Computed values

Crystal  Symmetry  System  Theory  Remark  Result
reaction Ta(N(CH3)2)4(NH)* → Ta(HN(CH3)2)(N(CH3)2)3N* on N-terminated ε-TaN(10-11)  -  -  optB88-vdW//rev-vdW-DF2  this method puts whole depositions too far uphill  reaction energy (each species adsorbed separately) -0.33 eV
the reaction cyclo[CH2CH2CH2CH2CHCH]* → cyclo[CH2CH2CH2CHCHCH]* + H* on Si-terminated C54-TiSi2(111)  -  -  RPBE//rev-vdW-DF2  -  energy of the transition state relative to the gas-phase reactant 1.25 eV
Ge-Si bond breaking by HF(aq) in SiGe modeled as a Ge(OH)₃-SiH₃ cluster  -  3 further explicit waters, etchant at 1 mol/L, associative path  ωB97M-V/SMD//B3LYP-D4  this method missed its lab check; the change with temperature is unreliable; ωB97M-V's barriers for Ge and SiGe are far above those from measured etch rates  Gibbs energy barrier at 80 °C (largest rise from the reactants or any minimum reached first) 180.1 kJ/mol; log10 of the Eyring rate per bond in s⁻¹ (80 °C, 1 mol/L of etchant) -13.8
monoclinic HfO₂  P2₁/c  mercury substitutional on hafnium, net spin 0 μB at charge +2 and 1 μB at charge +1  HISS  such values missed their lab check  vertical emission energy if radiative (electron capture at charge +2) 3.89 eV; vertical photoionization energy (electron release from charge +1) 6.47 eV
substitutional Cl on the O site in amorphous Ga-Zn-O (Ga:Zn = 1:5)  -  at an O site originally bonded to Zn at 1.96 Å, Zn at 2.00 Å, Zn at 2.02 Å, Zn at 2.03 Å, Fermi level at the conduction band minimum, against ½Cl2 and ½O2  DD-PBE0  a learned potential made the glass; not checked against measurements; one site in one model  formation energy (charge +1) 1.77 eV
N on O's site in amorphous InGaZnO4 of low density (5.53 g/cm³)  -  at an O site originally bonded to Ga at 1.87 Å, In at 2.11 Å, In at 2.24 Å, In at 2.42 Å  r²SCAN  a learned potential made the glass; not checked against measurements, and a related check on crystals missed; one site in one model  reaction energy of filling the O vacancy (negative if favourable) (from ½N2, charge 0 when empty and -1 when filled, Fermi level at the conduction band minimum) 0.36 eV; reaction energy of filling the O vacancy (negative if favourable) (from ½N2, charge +2 when empty and -1 when filled, Fermi level at the conduction band minimum) 0.76 eV
*CHCCH → *CHC + *CH on the Si-terminated (111) facet of CoSi₂  -  -  rev-vdW-DF2  -  C-C distance in the transition state (breaking bond) 2.43 Å; magnitude of the transition state's imaginary frequency (rigid slab) 210 cm-1; net Bader charge on the adsorbate in the transition state -2.46 e; zero-point correction to the forward barrier -0.08 eV
Ru(0001) (clean surface)  -  reaction [C2H3O2]* + Ru(EtCp)(dmpd) → dmpd* + [C2H3O2]Ru(EtCp)* (Ru(EtCp)(dmpd) = (2,4-dimethylpentadienyl)(ethylcyclopentadienyl)ruthenium) at a full inhibitor layer of acetic acid (bound by AcOH → C2H3O2* + ½ H2; 7.6 per nm²), 1.57 nm² cell  rev-vdW-DF2//r2SCAN+rVV10  not checked against measurements; a surface atom is drawn up, over an unknown barrier; from a constrained structure, not a true saddle; its electronic state is in doubt  transition-state energy (relative to the separated reactants) 8.16 eV; activation barrier (from the adsorbed state) 8.56 eV
diamond-cubic Ge  -  nitrogen on a lattice site, net spin 0 μB at charge +1 and 1 μB at charge 0  r²SCAN  this method missed its lab check  transition level above valence band (+1/0) 0.06 eV; transition level below conduction band (+1/0) 0.38 eV
a-SiO₂ with a surface OH coverage of 4.1 per nm²  -  reaction O-H* + SiHCl3 → O-SiHCl2* + HCl, 1.45 nm² cell  optB88-vdW//r2SCAN+rVV10  r2SCAN+rVV10 missed its lab check on barriers; one patch of a glass that a learned potential made; the reference surface relaxed to a lower form; the slab has a lower form  transition-state energy (relative to the separated reactants) 0.10 eV
cubic diamond (C)  -  platinum on a lattice site, charge +2, no free-carrier scattering, 1e20 defects/cm³, 300 K, relaxation-time approximation  PBEsol (partly with r2SCAN force constants) + T-matrix and Boltzmann transport  the same calculation in r2SCAN missed its lab check on dopants that give free carriers; from a small supercell, whose images affect the defect strongly  phonon frequency (below which 50% of the heat is carried) 13 THz; phonon mean free path (below which 50% of the heat is carried) 160 nm
RhGe  Pnma  r2SCAN structure, axes b < a < c  LAK  -  mean Fermi velocity 4.90 ×10⁵ m/s
O₂ adsorbed on TiN(111) whose next N layer is made up entirely of O, with one H per three O, attached to O  -  coverage 1.08 per nm², intact  r2SCAN+rVV10  an idealized termination; at best metastable, as a reacted form is lower in r2SCAN+rVV10; a bond of the surface opens  deformation energy of the surface 3.25 eV; deformation energy of the adsorbate 1.42 eV; interaction energy of the deformed adsorbate and surface -7.04 eV; nonlocal dispersion term of the adsorption energy 0.01 eV; zero-point energy change on adsorption 0.05 eV; highest harmonic wavenumber of the adsorbate 959 cm-1
transition state of the gas-phase ligand metathesis of TiI₄ with SiH(CH₃)₃ yielding TiHI₃ and SiI(CH₃)₃  -  singlet path  ωB97X-D3(BJ)  -  Si-I distance (forming bond) 2.79 Å; Si-I Mayer bond order (forming bond) 0.52
perovskite compound NdLuO₃  -  stress-free, space group Pnma  r2SCAN+rVV10  not checked against measurements  mean bond length of Nd 2.433 Å; shortest bond of Nd 2.324 Å; effective coordination number of Nd 5.7; largest displacement of Nd from its ideal site 0.35 Å; mean bond length of Lu 2.184 Å; shortest bond of Lu 2.167 Å
CeO₂  Fm3̄m  fluorite-type structure, in tension along [110], other stresses relaxed  r²SCAN  past the first instability in r2SCAN  true tensile stress (at 15% tensile strain) 15.7 GPa; true tensile stress (at 17.5% tensile strain) 16.9 GPa; true tensile stress (at 20% tensile strain) 17.8 GPa; true tensile stress (at 22.5% tensile strain) 18.4 GPa; true tensile stress (at 25% tensile strain) 18.8 GPa; true tensile stress (at 27.5% tensile strain) 19.0 GPa